Calculated properties

A Cd interstitial in Hg₂CdTe₂S (space group #36) was studied in a hydrogen-like model (on r²SCAN+rVV10's band mass) (remark: a hydrogen-like estimate), where its donor energy level below the bottom of the conduction band equals 0.00 eV and its distance of the deepest charge transition level from the closer band edge equals 0.01 eV.
Within r²SCAN, against HSE06's band edges, Rh on Ti's site in geikielite (MgTiO3) (space group R-3) is found to have a donor energy level below the bottom of the conduction band of 3.38 eV, a defect acceptor level above the valence band edge of 2.50 eV and a distance of the deepest charge transition level from the closer band edge of 2.50 eV.